Calculated properties

trigonal Zr₆RuBi₂ [P31m], neutral Ru-on-Bi antisite, 27 atoms per supercell, pure elements as reference | HSE06 (remark: doubtful: it includes the strain energy of another functional's geometry) | defect formation enthalpy ΔHf 1.50 eV
Ta3Mo2Rh [Cmmm], (010) surface, 6.7 Å film | r²SCAN | average nearest-neighbor distance ⟨dNN⟩ 2.706 angstrom | slab thickness between the outermost nuclei 4.354 angstrom | shortest nearest-neighbor distance 2.703 angstrom
tetragonal NbNiSi [P4/nmm] | HSE06 | density of states within about 0.2 eV of the Fermi energy 0.613 states/eV per atom
trigonal Mg₃IrZn₈ [P3m1], neutral Zn-site vacancy (site 3 of 4), 36 atoms per supercell | PBEsol | density of states within about 0.4 eV of the Fermi energy 0.254 states/eV per atom